DFT results

Calculations on substitutional Mg on the Si site neighboring substitutional Mg on the Si site in 4H-SiC [P6_3mc, #186] (4H structure, defect charge 0, electron spin 2, one hexagonal and one quasicubic Si lattice site, roughly C1 symmetry) with r2SCAN on HSE06 geometries (remark: such values missed their lab check; a state with opposed spins is lower; the ground state is unsure; not corrected for spin contamination; values under 150 MHz may be the supercell's) yield a spin-spin contribution to the zero-field splitting D of 498 MHz and an absolute value of the rhombic ZFS parameter E (spin-spin part) of 21 MHz.